Calculated properties

We ran r²SCAN on a Zn atom (bonded to 4 O; 3.79 Å from the defect) at interstitial H (charge -1; as H on metal; nearest metals Zn at 1.8 Å, In at 2.0 Å, Zn at 2.8 Å, Zn at 3.0 Å and In at 3.0 Å) in amorphous In-Zn oxide (In:Zn = 1:2) (remark: not checked against measurements; a learned potential made the glass; usually not the lowest form at this charge; without the cell's charged background, about 0.2 eV higher per unit of positive charge; with the core hole its sign may differ) and found that its initial-state Zn 1s binding energy relative to the average for zinc in the defect-free film is -0.04 eV and its initial-state ΔBE(Zn 1s) vs. the same atom without the defect is -0.12 eV. We ran r²SCAN on a Zn atom (with a share of the trapped electrons; neighbours O at 1.95, 1.97 and 2.07 Å; nearest metal Zn at 2.48 Å; 1.73 Å from the defect) at an O vacancy (charge 0; the missing O was bonded to 4 Zn; nearest metals Zn at 1.4 Å, Zn at 1.4 Å, Zn at 1.7 Å, Zn at 3.1 Å and Zn at 3.4 Å) in amorphous Ga-Zn-O with Ga:Zn = 1:2 (remark: not checked against measurements; a learned potential made the glass; with the core hole its sign may differ) and found that its initial-state Zn 1s binding energy relative to the average for zinc in the defect-free film is 0.70 eV and its initial-state ΔBE(Zn 1s) vs. the same atom without the defect is 0.80 eV. When a Zn atom (bonded to 4 O; 3.51 Å from the defect) at an O vacancy holding one H (charge -1; as H on metal; the missing O was bonded to 3 In; nearest metals In at 1.7 Å, In at 1.9 Å, In at 2.2 Å, In at 3.3 Å and In at 3.7 Å) in amorphous In-Zn oxide (In:Zn = 2:1) is calculated with r²SCAN (remark: not checked against measurements; a learned potential made the glass; it may ionize in a larger cell; metals trap two of the electrons, and in HSE06 such forms are almost never as stable as charge +1; without the cell's charged background, about 0.2 eV higher per unit of positive charge; with the core hole its sign may differ), the initial-state Zn 1s binding energy relative to the average for zinc in the defect-free film is 0.33 eV and the initial-state ΔBE(Zn 1s) vs. the same atom without the defect is 0.05 eV. When a Zn atom (neighbours O at 1.94, 1.98 and 2.03 Å; H at 1.68 Å; nearest metal Zn at 2.90 Å; 1.68 Å from the defect) at an O vacancy holding two H (charge 0; as two H on metals; the missing O was bonded to 4 Zn; nearest metals Zn at 2.0 Å, Zn at 2.1 Å, Zn at 2.4 Å, Zn at 2.8 Å and Zn at 2.9 Å) in amorphous Ga-Zn-O with Ga:Zn = 1:5 is calculated with r²SCAN (remark: not checked against measurements; a learned potential made the glass; includes a lasting rearrangement of the glass; with the core hole its sign may differ), the initial-state Zn 1s binding energy relative to the average for zinc in the defect-free film is 0.92 eV and the initial-state ΔBE(Zn 1s) vs. the same atom without the defect is 0.64 eV. We ran r²SCAN on a Zn atom (bonded to 5 O; to 4 O without the defect; 3.71 Å from the defect) at an O vacancy with one H 2.3 Å away (charge -1; as H on metal; the missing O was bonded to 1 In and 2 Ga; the metals nearest to the vacant site are Ga at 1.5 Å, Zn at 1.6 Å, Zn at 2.3 Å, Ga at 2.5 Å and Ga at 3.0 Å) in amorphous InGaZnO4 (remark: not checked against measurements; a learned potential made the glass; metals trap two of the electrons, and in HSE06 such forms are almost never as stable as charge +1; without the cell's charged background, about 0.2 eV higher per unit of positive charge; with the core hole its sign may differ) and found that its initial-state Zn 1s binding energy relative to the average for zinc in the defect-free film is -0.05 eV and its initial-state ΔBE(Zn 1s) vs. the same atom without the defect is -0.09 eV. When a Zn atom (bonded to 4 O; 2.38 Å from the defect) at interstitial H (charge +1; as a hydroxyl; nearest metals Zn at 2.4 Å, In at 2.7 Å, In at 2.8 Å, In at 3.0 Å and In at 3.5 Å) in amorphous In-Zn-O with In:Zn = 5:1 is calculated with r²SCAN (remark: not checked against measurements; a learned potential made the glass; without the cell's charged background, about 0.2 eV higher per unit of positive charge; with the core hole its sign may differ), the initial-state Zn 1s binding energy relative to the average for zinc in the defect-free film is 0.15 eV and the initial-state ΔBE(Zn 1s) vs. the same atom without the defect is 0.23 eV. We ran r²SCAN on a Zn atom (bonded to 5 O; 3.68 Å from the defect) at an O vacancy with one H 2.4 Å away (charge -1; as H on metal; the missing O was bonded to 1 In and 3 Zn; the metals nearest to the vacant site are In at 1.7 Å, Zn at 1.8 Å, Zn at 2.0 Å, Zn at 2.3 Å and In at 3.3 Å) in amorphous In-Zn-O with In:Zn = 1:3 (remark: not checked against measurements; a learned potential made the glass; it may ionize in a larger cell; metals trap two of the electrons, and in HSE06 such forms are almost never as stable as charge +1; without the cell's charged background, about 0.2 eV higher per unit of positive charge; with the core hole its sign may differ) and found that its initial-state Zn 1s binding energy relative to the average for zinc in the defect-free film is -0.25 eV and its initial-state ΔBE(Zn 1s) vs. the same atom without the defect is -0.11 eV. When a Zn atom (bonded to 4 O; 3.13 Å from the defect) at interstitial H (charge -1; as a hydroxyl; nearest metals In at 2.6 Å, In at 2.6 Å, Zn at 2.8 Å, In at 2.9 Å and Zn at 3.1 Å) in amorphous 2:1:2 indium-gallium-zinc oxide is calculated with r²SCAN (remark: not checked against measurements; a learned potential made the glass; it may ionize in a larger cell; metals trap two of the electrons, and in HSE06 such forms are almost never as stable as charge +1; without the cell's charged background, about 0.2 eV higher per unit of positive charge; with the core hole its sign may differ), the initial-state Zn 1s binding energy relative to the average for zinc in the defect-free film is 0.04 eV and the initial-state ΔBE(Zn 1s) vs. the same atom without the defect is -0.25 eV. When a Zn atom (bonded to 3 O; 3.75 Å from the defect) at an O vacancy (charge +2; the missing O was bonded to 4 Zn; nearest metals Zn at 2.1 Å, Zn at 2.4 Å, Zn at 2.5 Å, Zn at 3.1 Å and Zn at 3.2 Å) in amorphous In-Zn-O with In:Zn = 1:5 is calculated with r²SCAN (remark: not checked against measurements; a learned potential made the glass; includes a lasting rearrangement of the glass; without the cell's charged background, about 0.2 eV higher per unit of positive charge; with the core hole its sign may differ), the initial-state Zn 1s binding energy relative to the average for zinc in the defect-free film is 1.05 eV and the initial-state ΔBE(Zn 1s) vs. the same atom without the defect is 0.20 eV. We ran r²SCAN on a Zn atom (bonded to 4 O; 3.29 Å from the defect) at an O vacancy (charge 0; the missing O was bonded to 3 In; nearest metals In at 2.0 Å, In at 2.3 Å, In at 2.6 Å, Zn at 3.2 Å and Zn at 3.3 Å) in amorphous In-Zn-O with In:Zn = 1:1 (remark: not checked against measurements; a learned potential made the glass; it may ionize in a larger cell; with the core hole its sign may differ) and found that its initial-state Zn 1s binding energy relative to the average for zinc in the defect-free film is 0.24 eV and its initial-state ΔBE(Zn 1s) vs. the same atom without the defect is 0.24 eV. When a Zn atom (bonded to 5 O; 2.81 Å from the defect) at interstitial H (charge -1; as a hydroxyl; nearest metals Ga at 2.3 Å, Ga at 2.3 Å, Zn at 2.8 Å, Zn at 3.0 Å and In at 3.0 Å) in amorphous 1:2:1 indium-gallium-zinc oxide is calculated with r²SCAN (remark: not checked against measurements; a learned potential made the glass; metals trap two of the electrons, and in HSE06 such forms are almost never as stable as charge +1; includes a lasting rearrangement of the glass; without the cell's charged background, about 0.2 eV higher per unit of positive charge; with the core hole its sign may differ), the initial-state Zn 1s binding energy relative to the average for zinc in the defect-free film is 0.14 eV and the initial-state ΔBE(Zn 1s) vs. the same atom without the defect is 0.27 eV. When a Zn atom (bonded to 5 O; 3.65 Å from the defect) at an O vacancy (charge +2; the missing O was bonded to 1 In and 2 Ga; nearest metals Ga at 2.4 Å, In at 2.5 Å, Ga at 2.5 Å, Zn at 2.9 Å and Zn at 3.3 Å) in amorphous 1:3:2 indium-gallium-zinc oxide is calculated with r²SCAN (remark: not checked against measurements; a learned potential made the glass; without the cell's charged background, about 0.2 eV higher per unit of positive charge; with the core hole its sign may differ), the initial-state Zn 1s binding energy relative to the average for zinc in the defect-free film is -0.15 eV and the initial-state ΔBE(Zn 1s) vs. the same atom without the defect is -0.30 eV.